PET-OMat-S (machine-learned potential) gives Sc2AlSb3 (P-6m2) a lowest optical phonon frequency at Γ (imaginary shown as negative) of 51.43 cm⁻¹.
revTPSS predicts that Zn2CoO3 (Cmc2_1, No. 36) (spins ferromagnetic) has a maximum atom-resolved spin moment of 2.555 Bohr magnetons.